Simulation summary

PaMn2Rb3O8 (space group C2)
functional: r²SCAN+U
mean Bader basin volume (Rb): 25.5 Å³
mean Bader basin volume (Mn): 9.1 Å³
mean Bader basin volume (Pa): 15.6 Å³
mean Bader basin volume (O): 17.0 Å³

Ni3Zn4 (space group P63/m)
functional: DFT (r2SCAN)
colour CIELAB (L*): 79
colour CIELAB (a*): 2
colour CIELAB (b*): 11
colour CIELAB (C*): 11

Yb3SbBr3 (space group Pm-3m)
functional: r²SCAN+rVV10
reflectance (450 nm): 19 %
reflectance (550 nm): 21 %
reflectance (633 nm): 19 %
reflectance (650 nm): 18 %

α-MnTe (space group P63/mmc)
functional: r²SCAN+rVV10
hole mass (in the ab plane): 0.21 m_e
hole mass (along c): 0.64 m_e
experiment: hole mass = 0.25 m_e (hexagonal, in the basal plane), hole mass = 1 m_e (hexagonal, along c, 80 K, p-type, low resistivity, infrared reflectance)

PaRb3F8 (space group I4/mmm)
functional: DFT (r2SCAN)
calculated least direct gap with spin-orbit coupling: 4.86 eV

C14H15N5O6 (space group Pc)
functional: hybrid DFT (HSE06)
calculated least direct gap: 2.56 eV
calculated band gap with spin-orbit coupling: 2.52 eV

NiSb2O4 (space group P4_2/mbc)
functional: r²SCAN+U shifted to the HSE06 gap
onset of direct absorption at 1 per μm: 3.46 eV
calculated onset above band gap: 0.45 eV
onset of direct absorption at 10 per μm: 4.23 eV
direct absorption at 589 nm: 0.00 per μm
efficiency of an ideal solar cell 0.5 μm thick by direct absorption: 1.4 %

Ga2Ba6NF (space group Fm-3m)
functional: r²SCAN+rVV10
field gradient Vzz (F): 0.00 ×10²¹ V/m²

MnTi6Te2 (space group P-62m)
functional: DFT (r2SCAN)
log moment slope with log volume: 3.03
hydrostatic bulk modulus: 113 GPa

Cs2NaCmAt6 (space group Fm-3m)
functional: r²SCAN+rVV10
electrons per atom (filled shells, Cs 5p): 6.0
band centre from the valence band top (filled shells, Cs 5p): -8.01 eV
electrons per atom (filled shells, Cm 6d): 1.9
band centre from the valence band top (filled shells, Cm 6d): -2.58 eV
electrons per atom (filled shells, Cm 5f): 7.2
band centre from the valence band top (filled shells, Cm 5f): -2.80 eV

C14H16AuS6 (space group P-1)
functional: r²SCAN+rVV10
energy of formation: 0.0 eV/atom

MnSrNa2Br8 (space group P2/m)
functional: r²SCAN+U+rVV10
mean electron mass: 4.80 m_e